Calculated properties

| compound | system | functional | remark | result |
|---|---|---|---|---|
| Ga dangling bond with two As and one O back-bond near the Al2O3/Ga-terminated GaAs(001) interface | 0.8 Å into the GaAs from interface 1, the upper cation-terminated (001) face of GaAs against Al2O3, total charge 0, reaction: Ga-H + H′2 → Ga-H′ + HH′ | RPBE | one path at one site in one model; the start was held apart, and is no minimum; not checked against measurements | energy of the initial state relative to the neutral passivated site alone and H2 in the gas 2.00 eV |
| N(Si)2 dangling-bond defect near the Si(001)/Si2N2O interface | 4.7 Å into the amorphous Si2N2O from interface 2, total charge 0, reaction: N-H + H′2 → N-H′ + HH′ | RPBE | one path at one site in one model; not checked against measurements | energy of the initial state relative to the neutral passivated site alone and H2 in the gas 1.17 eV; energy of the transition state relative to the neutral passivated site alone and H2 in the gas 3.77 eV; energy of the final state relative to the neutral passivated site alone and H2 in the gas 1.17 eV |
| a Ge dangling bond (backed by three O) near the interface of GeO2 on Ge(001) | 3.7 Å into the amorphous GeO2 from interface 2, total charge 0, reaction: Ge-H + H′2 → Ge-H′ + HH′ | RPBE | one path at one site in one model; not checked against measurements | energy of the initial state relative to the neutral passivated site alone and H2 in the gas 0.08 eV; energy of the transition state relative to the neutral passivated site alone and H2 in the gas 3.40 eV |
| an N dangling bond (backed by three Ga) near the interface of Si3N4 on the polar faces of Al0.25Ga0.75N | 0.9 Å into the Al0.25Ga0.75N from interface 2, the N face, (000-1), of Al0.25Ga0.75N against Si3N4, total charge 0, reaction: N-H + H′2 → N-H′ + HH′ | HSE | one path at one site in one model; an end point may not be fully relaxed; not checked against measurements | energy of the initial state relative to the neutral passivated site alone and H2 in the gas 0.88 eV |